Computed values

At the r²SCAN+rVV10 level, the reaction MoCp2H2 → C10H11Mo* + H* (by C-H scission; MoCp2H2 = bis(cyclopentadienyl)dihydridomolybdenum) on Mo(110) (clean surface) (surface cell area 1.12 nm²) shows a dTS(C–H) of the bond cleaved in the reaction of 1.51 Å and a lower bound on ν_imag of the transition state of 963 cm^-1.
At the r²SCAN+rVV10 level, the reaction SiH2(NEt2)2 → C8H21N2Si* + H* (by C-H scission; SiH2(NEt2)2 = bis(diethylamino)silane) on Ru(0001) (clean surface) (surface cell area 1.57 nm²) (remark: other bonds change too) shows a dTS(C–H) of the bond cleaved in the reaction of 1.55 Å and a lower bound on ν_imag of the transition state of 999 cm^-1.
According to r²SCAN+rVV10, the reaction APTES → C9H22NO3Si* + H* (by C-H scission; APTES = (3-aminopropyl)triethoxysilane) on W(110) (clean surface) (surface cell area 1.13 nm²) has a dTS(C–H) of the bond cleaved in the reaction of 1.45 Å and a lower bound on ν_imag of the transition state of 1100 cm^-1.